DFT results

compound  case  functional  remark  core-level Cu 2p3/2 binding energy (from the Fermi level, calibrated to one measured line) [eV]  core-level Cu 2p3/2 binding-energy shift (relative to the substrate's own line) [eV]  initial-state part of the Cu 2p3/2 shift (relative to the substrate's own line) [eV]  final-state (screening) part of the Cu 2p3/2 shift (relative to the substrate's own line) [eV]
clean Cu(111) surface  surface Cu atom (bonded to 9 Cu, and to S of the adsorbate; 0.1 Å above the adsorbate-free surface's top heavy atom) beside intact adsorbed PhSH, coverage 1.14 × 10¹⁴ cm⁻²  r²SCAN ΔSCF on r²SCAN+rVV10 geometries  its lab check passed, but had no case like this  932.78  -0.02  0.00  -0.02